Computed values

compound, symmetry, case, method, remark, pair interaction energy (negative = attractive) [eV]
In8PCAs6, Amm2, far pair, DFT-PBEsol, doubtful: the reference from which the result counts may be unsound, -0.029
ZrAl8B18, C2/m, close pair, MACE-MPA-0 (machine-learned potential), -, -0.183
PdB11Si4, P1, middle pair, DFT (r2SCAN), doubtful: the reference from which the result counts may be unsound, -2.558
BeAl6P2As5, C2, middle pair, DFT-PBEsol, doubtful, -0.129